First-principles data

We ran BEEF-vdW on ordered MgW$_{0.5}$Mo$_{0.5}$ (#99) and found that its density of states within about 0.2 eV of the Fermi energy is 0.757 states/eV per atom and its mean Fermi speed is 3.292 10⁵ m/s.